Computed values

At the DFT-r2SCAN level, the (011) surface of BaIn2O4 [P2_1/c] (top layer O (out of BaIn2O2), then BaIn2O (out of BaIn2O2) and 2 O, from the bulk band edges) shows an electron affinity of 3.46 eV.
According to DFT-HSE06, the (10-10) surface of SrBiTaO6 [P-31c] (top layer Bi (out of BiTa), then a half layer of O, a half layer of O, Ta (out of BiTa) and Sr2O4, from the bulk band edges) has an electron affinity of 3.84 eV.
According to DFT-r2SCAN, the (001) surface of AlTa2O6 [P4_2/mnm] (top layer a half layer of AlO2, then TaO2, from the bulk band edges) has an electron affinity of 2.94 eV.
At the DFT-HSE06 level, the (110) surface of ZnAl2GeN4 [I-42m] (top layer N, then 2 Al, from the bulk band edges) shows an electron affinity of 2.59 eV.
At the DFT-HSE06 level, the (100) surface of dimagnesium cobalt pentahydride [P4/nmm] (top layer 2 H, then Mg2CoH, from the bulk band edges) shows an electron affinity of 2.97 eV.
According to DFT-HSE06, the (001) surface of LaB2O4Cl [P-1] (top layer Cl, then La, from the bulk band edges) has an electron affinity of 2.26 eV.
According to DFT-r2SCAN, the (02-21) surface of AgCu3O2 [R-3m] (top layer O, then AgCu3, from the bulk band edges) has an electron affinity of 4.17 eV.
According to DFT-r2SCAN, the (001) surface of Ba2NbN3 [C2/c] (top layer N, then Ba, from the bulk band edges) has an electron affinity of 1.66 eV.
According to DFT-HSE06, the (001) surface of SrMgSi [Pnma] (top layer Sr, then Si, from the bulk band edges) has an electron affinity of 1.83 eV.
At the DFT-r2SCAN level, the (101) surface of NbP2S8 [P-4n2] (top layer a half layer of S, then P, from the bulk band edges) shows an electron affinity of 4.02 eV.
At the DFT-HSE06 level, the (10-1) surface of Sc2Se2S [C2/m] (top layer Sc2Se2S, then Sc2Se2S, from the bulk band edges) shows an electron affinity of 4.28 eV.
At the r2SCAN+U level, the (010) surface of CaCrO3 [Pnma] (top layer O, then Cr, from the bulk band edges) shows an electron affinity of 5.28 eV.